Computed values

Germanium at the silicon position (Ge$_\text{Si}$) in Fe$_2$Al$_3$Si (space group Fd$\bar{3}$m, no. 227) (site fraction 1/4) was studied in r2SCAN+rVV10, where its N(E) within ~0.4 eV of E$_F$ equals 0.539 states/eV per atom.
Within WC, HfZr$_2$TiSi$_8$ (space group Amm2, no. 38) (remark: doubtful: it includes the strain energy of another functional's geometry) is found to have a formation energy of -0.7 eV per atom.
Within r2SCAN+SOC, HfZrMoIr (space group F$\bar{4}$3m, no. 216) is found to have a mean atomic volume of 18 Å^3/atom.
A neutral Y vacancy in a sheet of Y2GeCl2 (45-atom cell, from the pure elements) was studied in r2SCAN+rVV10+SOC (remark: doubtful: it includes the strain energy of another functional's geometry), where its ΔE$_f$ equals 5.0 eV.
Within SevenNet-0 (machine-learned potential), the (010) surface of ordered CdS$_{0.75}$Se$_{0.25}$ (space group C2/m, no. 12) (thickness t = 9.6 Å) is found to have a surface energy of 0.5 J/m².
Within HSEsol, a (100) film of MnCo4Ni4 (about 11 Å thick (on the ordered crystal's own axes)) is found to have a computed band gap E$_g$ of 0.0 eV.
Within DFT-r2SCAN, the (10$\bar{1}$1) surface of Co$_2$Ni$_2$Cu$_3$ (space group R$\bar{3}$m, no. 166) (thickness t = 8.5 Å) is found to have an average distance from each atom to its closest neighbor of 2.437 Å, a slab thickness between the outermost nuclei of 7.884 Å and a minimum interatomic distance of 2.371 Å.
A two-dimensional crystal of TiP$_2$O$_6$F$_2$ (space group P$\bar{3}$m1, no. 164) (3-layer) was studied in DFT (LDA), where its ionization potential (IP) equals 8.0 eV.
Within optB88-vdW, a (11-20) film of HfZrBiSb (about 10 Å thick, with Sn for the outermost Bi) is found to have an electron work function of 3.9 eV.
Within r2SCAN+SOC, Ta3Nb3W4Mo4 (space group Cmmm) is found to have a N(E) within ~0.4 eV of E$_F$ of 0.614 states/eV per atom.
Within r2SCAN+D3(BJ), Cl substituting for Se (site 4 of 4) in Se2F (space group P1) (12.5% Cl) (remark: doubtful) is found to have a total spin moment m$_s$ of the cell of 0.500 Bohr magnetons and a highest spin magnetic moment among all atomic sites of 0.105 Bohr magnetons.
Within PET-MAD-S 1.6 (machine-learned potential), ordered ScTe$_{0.375}$Se$_{0.625}$ (space group Imm2, no. 44) is found to have a mean atomic volume of 22 Å^3/atom.
Within r2SCAN+SOC, the (10$\bar{1}$0) surface of AuZn$_5$ (space group P$\bar{6}$2m, no. 189) (thickness t = 12.4 Å) is found to have a N(E) within ~0.2 eV of E$_F$ of 0.216 states/eV per atom.
Within r2SCAN+SOC, a neutral zirconium monovacancy (V$_\text{Zr}$) (site 3 of 3) in Zr$_5$TiN$_6$ (space group C2/m, no. 12) (36-atom supercell) is found to have a N(E) within ~0.4 eV of E$_F$ of 0.310 states/eV per atom.
Within DFT-HSE06, the (11$\bar{2}$0) surface of MgLaPd$_4$In$_2$ (space group R$\bar{3}$m, no. 166) (thickness t = 4.5 Å) (remark: doubtful: it includes the strain energy of another functional's geometry) is found to have a surface energy of 1.0 J/m².
Within r2SCAN+SOC, neutral interstitial boron (B$_\text{i}$) in YPd$_3$AuB (space group P$\bar{3}$1m, no. 162) (36-site supercell, all Δμ = 0 relative to the elemental phases) (remark: doubtful: it includes the strain energy of another functional's geometry) is found to have a ΔE$_f$ of 1.8 eV.
Li$_{14}$MnCuO$_9$ (space group P3, no. 143) was studied in HSE12s, where its highest spin magnetic moment among all atomic sites equals 4.030 Bohr magnetons.
Experimentally, Ga0.8In0.2As (alloy, F-43m) has a band gap of 1.13 eV (film, 300 K, direct; epitaxial single crystal on (100) GaAs, n = 1e17-1e18 cm-3, electroreflectance). Ge substituting for As (site 4 of 5) in InGa4As5 (space group Cm) (1 in 15) was studied in DFT-HSE06, where its computed widest band gap in the vicinity of the Fermi level equals 0.992 eV and its computed occupied-unoccupied gap equals 0.000 eV.
The (101) surface of YbPb (space group P4/mmm) (13.8 Å film) was studied in DFT-r2SCAN, where its surface energy equals 0.6 J/m².
SnGeS$_3$ (space group P2$_1$/c, no. 14) was studied in r2SCAN+rVV10, where its mean interlayer distance equals 7.032 Å.
A two-dimensional crystal of ordered AlTe$_{0.5}$Se$_{0.5}$ was studied in PET-MAD-S 1.6 (machine-learned potential), where its mixing energy relative to isostructural AlTe and AlSe sheets equals 15.39 meV/atom.
Neutral antimony on the indium site (Sb$_\text{In}$) in InSbTe$_2$ (space group P4/mmm, no. 123) (32-site supercell, all Δμ = 0 relative to the elemental phases) was studied in optB88-vdW (remark: doubtful: it includes the strain energy of another functional's geometry), where its ΔE$_f$ equals 0.7 eV.
Within DFT (LDA), a (110)-oriented film of Sc$_2$PtPd (around 9 angstroms thick, outermost palladium swapped out for lithium) is found to have an electron work function of 3.8 eV.
Within r2SCAN+SOC, boron at the tellurium position (B$_\text{Te}$) in Nb$_5$Te$_4$ (space group I4/m, no. 87) (site fraction 1/12) is found to have an energy of substitution of 1.1 eV.